Calculated properties

P_C + H near the SiO2/4H-SiC interface on the (11-20) face, Δz = 2.1 Å into 4H-SiC from interface 1 | HISS (remark: one site in one model; a metastable level in HSE06; its depth differs with its charge; the same calculation in HSE06 missed its lab check) | transition level above valence band of 4H-SiC (+1/0) 1.14 eV
near-interface carbon interstitial in Al2O3/4H-SiC(0001), 2.8 Å into the amorphous Al2O3 from interface 1, the Si face, (0001), of 4H-SiC against Al2O3, bonded to 1 Al + 2 O at charge +2, bonded to 2 Al + 1 H + 1 O at charge -2 | r2SCAN meta-GGA (remark: one site in one model; the glass itself may hold the carrier; its rebonding leaves an atom further out short of a bond; the defect moves or rebonds away from this site; the same calculation in HSE06 missed its lab check) | transition level above valence band of 4H-SiC (-1/-2) 2.44 eV